First-principles data

compound  space group  system  theory  remark  result
rock-salt lead selenide  Fm-3m, cubic  Ag substitutional on Pb  DD-RSH-CAM  -  Ag–Se nearest-neighbour bond length for charge -1 2.87 angstrom; displacement of Ag from the lattice site in charge state -1 0.26 angstrom
individual W adatom at the Re(0001) B-step with triangular microfacets  -  -  r2SCAN+rVV10  -  nearest-neighbor Re distance at the step foot 2.43 angstrom; atoms-in-molecules (Bader) charge at the step foot 0.24 e; absolute value of the Hirshfeld magnetic moment at the step's foot 0.00 Bohr magnetons
In2O3 in the amorphous state  -  O atom (bonded to 4 In; 3.01 Å from the defect) at an O vacancy (charge 0; the missing O was bonded to 4 In; nearest metals In at 1.7 Å, In at 2.2 Å, In at 2.3 Å, In at 2.6 Å and In at 3.8 Å)  LAK on r2SCAN geometries  such values missed their lab check; a learned potential made the glass; it may ionize in a larger cell; includes a lasting rearrangement of the glass  ¹⁷O C_Q 2.08 MHz
HfO2/SiO2/Si(110)  -  O atom (bonded to 3 Hf at 2.00 to 2.20 Å; 2.7 Å from the defect's centre; 4.8 Å into the amorphous HfO2 from the SiO2/HfO2 interface nearest the channel's lower face) at interstitial H (charge -1; 3.7 Å into the amorphous HfO2 from the SiO2/HfO2 interface nearest the channel's lower face) in a stack  r2SCAN ΔSCF on HSE06 geometries  atoms' shifts narrowly missed their lab check; one small model of the interface; includes a wider rearrangement of the stack  XPS binding-energy shift of O 1s from the same atom's defect-free value -0.14 eV
adsorbate-free Ta(110)  -  Si atom (in SiH; bonded to H, and to 4 Ta of the surface) of reacted SiH2Cl2 (split into SiH (on Ta), H (on Ta) and 2 × Cl (on Ta)), coverage 0.81 × 10¹⁴ cm⁻²  r2SCAN on r2SCAN+rVV10 geometries  other products may be lower  ground-state q_Bader(Si) -0.07 e; Bader charge of Si with the core hole (hole charge included) -0.64 e; number of electrons gained by the adsorbate on core-hole formation from Bader analysis, which overestimates the charge transfer 1.24
rhombohedral bismuth telluride  -  Nb substitutional on Bi  r2SCAN+rVV10  the spin is unsure  unpaired-spin count for q = +2 0.0; unpaired-spin count for q = +1 1; unpaired-spin count for q = 0 2; unpaired-spin count for q = -1 3; μ_Nb in the PAW sphere at defect charge state q = +1 0.85 Bohr magnetons; μ_Nb in the PAW sphere at defect charge state q = 0 1.40 Bohr magnetons
SiO2(101) (α-cristobalite, 4.9 single silanols/nm²)  -  band of the twist of SiH2 bonded to two O (one mode per cell) at the reacting site after the step O-SiH2I* + H2O → O-SiH2(OH)* + HI (earlier: SiH2I2 binds at O-H and loses I as HI), A_cell = 1.6 nm²  PBEsol  not checked against measurements; the product may have lower forms  surface-normal component of the infrared intensity per cell 3.9 km/mol
zinc-blende AlAs  F-43m  Si on Al's site next to interstitial H, charge 0, C3v symmetry, local vibrational mode: the highest of 2, mainly a stretch of Si-H  HSE06 at r2SCAN's lattice  -  harmonic mode frequency ω (64-site supercell, Brillouin zone sampled at one point) 1780 cm^-1
m-Hf0.5Zr0.5O2 (space group P21/c) with substitutional La at 12.5% and Ti at 6.25% of cation sites plus charge-compensating vacancies at 3.12% of O sites  -  cell and ions relaxed to zero stress, single Hf13Zr13La4Ti2O62 SQS cell  PBEsol  not checked against measurements  one third of the trace of the optical dielectric tensor 5.17
freestanding (111)-oriented HfO2 thin film 6 cation layers thick, cut from the ferroelectric orthorhombic Pca2_1 phase  -  c-axis polarization, per 45 Å² cell: 1 extra OH⁻ on the positive side, 1 extra H⁺ on the negative side  r2SCAN+rVV10  not checked against measurements  average bond length d_avg in cation layer 1 counted from the face on the positive side of the polarization 2.135 angstrom; average bond length d_avg in cation layer 2 counted from the face on the positive side of the polarization 2.131 angstrom; average bond length d_avg in cation layer 3 counted from the face on the positive side of the polarization 2.132 angstrom; average bond length d_avg in cation layer 4 counted from the face on the positive side of the polarization 2.131 angstrom; average bond length d_avg in cation layer 5 counted from the face on the positive side of the polarization 2.130 angstrom; average bond length d_avg in cation layer 6 counted from the face on the positive side of the polarization 2.110 angstrom
calcium fluoride  Fm-3m, cubic  vacancy–F defect pair (V_Ca–F_i), ground-state configuration in each charge state  HSE06  the supercell may bias an open shell's anisotropy; not checked against measurements  change in defect formation energy at -1.5% volumetric strain under hydrostatic deformation, charge state 0 97 meV; change in defect formation energy at +1.5% volumetric strain under hydrostatic deformation, charge state 0 -106 meV; ΔE_f at -2% biaxial strain in the (001) plane, lowest-energy defect orientation, q = 0 101 meV; ΔE_f at +2% biaxial strain in the (001) plane, lowest-energy defect orientation, q = 0 -334 meV; formation energy at -1% strain under [110] uniaxial stress relative to the unstrained crystal, charge state 0, energetically most favourable orientation -1 meV; formation energy at +1% strain under [110] uniaxial stress relative to the unstrained crystal, charge state 0, energetically most favourable orientation -54 meV
Mn_3 on Ru(0001)-(2×2)-O (0.25 ML, hcp sites)  -  -  r2SCAN+rVV10  the slab's magnetism may be an artefact; this method missed its lab check; reactions weren't searched for, so a lower one may exist  energy of a surface-bond-breaking form relative to the ground-state intact form -1.67 eV
Y atom inserted into amorphous NbN  -  initially placed in the largest voids and relaxed, averaged over sites  PBEsol on r2SCAN geometries  not checked against measurements; a learned potential made the glass; the glass settled further at some sites  solution energy relative to bulk Y -1.55 eV
F/Al3Ti(110) (adatom, Al-terminated surface, preadsorbed C at 10.7 nm⁻²)  -  lateral cell area: 1.4 nm²  RPBE//rev-vdW-DF2  the same calculation in rev-vdW-DF2 missed its lab check on clean surfaces; the surface itself rearranges; the layer rearranges into a lower form than its reference; the layer has a lower arrangement that the search missed; may include a further rebuilding of the surface  adsorption energy, with more negative values meaning stronger binding -5.97 eV
SrTiO3(001) (tetragonal phase, TiO2 termination, no adsorbates)  -  etch step CHF3(g) → CHF2 (on 1 O and 1 Ti) + F (on 1 Ti) (CHF3 breaking its C-F bond), A = 1.21 nm² per surface cell  HSE06-D3(BJ)//r2SCAN+rVV10  not checked against measurements  ΔE‡ relative to the adsorbed state 1.61 eV; TS energy relative to separated reactants 1.06 eV; reverse reaction barrier 3.35 eV; effective activation energy E_a,eff (largest uphill climb from any state to a later one) 1.61 eV
a-Ga-Zn-O (cation ratio Ga:Zn = 1:2)  -  Zn atom (with a share of the trapped electrons; neighbours O at 1.89 and 1.99 Å; nearest metal Zn at 2.41 Å; 4.13 Å from the defect) at interstitial H (charge -1; as a hydroxyl; nearest metals Ga at 2.4 Å, Ga at 2.6 Å, Zn at 2.6 Å, Zn at 2.8 Å and Zn at 3.0 Å)  r2SCAN ΔSCF  not checked against measurements; a learned potential made the glass; metals trap two of the electrons, and in HSE06 such forms are almost never as stable as charge +1; without the cell's charged background, about 0.2 eV higher per unit of positive charge  Zn 2p core-level binding energy shift relative to the Zn average in the defect-free film 0.28 eV
an O vacancy near the interface of Al2O3 on In-terminated InP(001)  -  1.1 Å into the amorphous Al2O3 from interface 1, the upper cation-terminated (001) face of InP against Al2O3, at a site bonded to 2 Al + 1 In  HSE06  one site in one model; a lower structure may be missing; this method missed its lab check  effective Hubbard correlation energy U of the defect at charge +1 0.19 eV
cubic BN (F-43m) with Si on 1.56% of the B sites (1.3×10²¹ cm⁻³)  -  periodic array of neutral dopants, at the undoped r2SCAN lattice, no spin-orbit coupling  HSE06 on r2SCAN geometries  this method missed its lab check  m*_opt (undoped host, rigid bands, same electron concentration) 0.407 mₑ; unscreened plasma energy of the undoped host in the rigid-band approximation at the same electron concentration 2.12 eV
SiH3 adsorbed on Si-terminated Mo3Si(110) precovered with 6.7 I per nm²  -  lateral cell area: 1.35 nm²  rev-vdW-DF2  -  net adsorbate charge (Bader partitioning of the electron density) 0.04 e; adsorption-induced work function change 0.09 eV; highest harmonic wavenumber of the adsorbate 2228 cm^-1
Si-centred dangling bond with mixed Si₂Ge back-bonding in HfO2/SiO2/Si0.75Ge0.25(001) strained to Si  -  0.4 Å into the Si0.75Ge0.25 from interface 1, the upper (001) face of Si0.75Ge0.25 against SiO2, total charge 0, reaction: Si-H + H2O → Si-OH + H2  RPBE  one path at one site in one model; not checked against measurements  ΔE_IS relative to a lone neutral passivated DB and H2O gas -0.98 eV
silicon carbodiimide nitride  Aea2, orthorhombic  Zr substitutional on C  r2SCAN  the spin is unsure  unpaired-spin count for q = +2 0.0; unpaired-spin count for q = +1 1; unpaired-spin count for q = 0 0.0
adsorbate-free Al(111)  -  O atom (bonded to H and C, and to Al of the surface) of intact adsorbed iPrOH, coverage 0.91 × 10¹⁴ cm⁻²  RPBE ΔSCF on r2SCAN+rVV10 geometries  not checked against measurements  core-level O 1s binding-energy shift (relative to O bonded to H and C in gaseous iPrOH, after adding the adsorbate-free surface's work function) -0.52 eV
a-In-Ga-O (cation ratio In:Ga = 1:2)  -  O atom (neighbours Ga at 1.87 Å (which has 5 O), In at 2.15 Å (6 O), Ga at 2.17 Å (5 O), In at 2.23 Å (5 O); 2.48 Å from the defect) at interstitial H (charge -1; as H on metal; nearest metals In at 1.8 Å, In at 2.0 Å, Ga at 2.7 Å, Ga at 2.9 Å and Ga at 3.0 Å)  LAK on r2SCAN geometries  such values missed their lab check; a learned potential made the glass; usually not the lowest form at this charge  ¹⁷O C_Q -2.38 MHz; EFG asymmetry parameter η 0.44
amorphous In-Zn oxide (In:Zn = 2:1)  -  In atom (bonded to 5 O; to 6 O without the defect; 2.06 Å from the defect) at an O vacancy (charge +2; the missing O was bonded to 4 In; nearest metals In at 2.1 Å, In at 2.3 Å, In at 2.5 Å, In at 2.6 Å and In at 3.3 Å)  r2SCAN  not checked against measurements; a learned potential made the glass; without the cell's charged background, about 0.2 eV higher per unit of positive charge; with the core hole its sign may differ  initial-state indium 1s core-electron binding energy minus its mean value in the film without defects 0.02 eV; defect-induced initial-state shift in the In 1s binding energy of the same atom 0.68 eV
V_As–2F complex near the Al2O3/Ga-terminated GaAs(001) interface  -  depth 1.7 Å in GaAs from interface 1, upper cation-terminated GaAs(001)/Al2O3 interface  HSE06  one site in one model; the defect moves or rebonds away from this site; not checked against measurements  energy released on binding 2 free F atoms, E_F = E_CBM of GaAs 9.40 eV
HZO  P2_1, monoclinic  K substitutional on Zr, alloy with an ordered atomic arrangement  HSE06  the carriers may be the host's own; a charge may not be stable  highest stable charge state 3 e
the reaction MoCp(CO)2(NO)* → Mo(cyclo[CCHCHCHCH])(CO)2(NO)* + H* on Mo(321) precovered with 10.8 NH per nm²  -  1.67 nm² cell  r2SCAN+rVV10//rev-vdW-DF2  the same calculation in rev-vdW-DF2 missed its lab check on clean surfaces' barriers; the barrier may be far too high, as the path may not begin at the reactant's lowest pose  transition-state energy relative to the gas-phase reactant -0.85 eV
monoclinic gallium oxide  -  Al–vacancy defect pair (Al_Ga–V_O), with the O site 3-coordinated by Ga (⟨d⟩ = 1.91 Å) and the Ga site 6-coordinated by O (⟨d⟩ = 2.00 Å), net spin moment 1 μ_B at q = +1, 0 μ_B at q = 0, q = 0 metastable  r2SCAN  one charge is never the lowest (negative U); the pair isn't bound at some charges; the host also self-traps holes; such energies were too low in their lab check  vertical luminescence energy for valence-band hole capture, initial defect charge 0 0.35 eV
the gas-phase dissociative ionization e⁻ + MgCp(iPr) → MgCp⁺ + iPr + 2 e⁻  -  -  CCSD(T)//ωB97X-D3(BJ)  not checked against measurements  thermochemical threshold E_th(0 K) 8.84 eV
protolytic cleavage of a ligand from MoF6 by CH3C(O)OH yielding Mo(CH3C(O)O)F5 and HF in the gas phase  -  -  ωB97M-V//ωB97X-D3(BJ)  this method missed its lab check on activation energies; the saddle lies below the separated products  singlet TS enthalpy relative to isolated reactants (T = 298 K) 32.5 kJ/mol
the reaction Si(CH3)3(OCH(CH2N(CH3)2)(CH3))* → Si(CH3)2(OCH(CH2N(CH3)2)(CH3))* + CH3* on Ni(111)  -  -  harmonic transition-state theory on RPBE//rev-vdW-DF2  -  log10 of the reverse reaction rate per site in s⁻¹ at unit coverages and 300 °C -4.2; log10 of the reaction probability per incident gas molecule at 300 °C -31.3
reaction Al(C2H5)2(EtCp)* → Al(C2H5)2* + (EtCp)* on Al-terminated Ni2Al3(10-11)  -  -  optB88-vdW//rev-vdW-DF2  the same calculation in rev-vdW-DF2 missed its lab check  transition-state energy relative to the gas-phase reactant -2.19 eV